DFT results

Al₁₀Si₂O₁₉ in Cmc2₁, no. 36 by hybrid DFT (HSE06) -> atomic volume 10.8 Å³/atom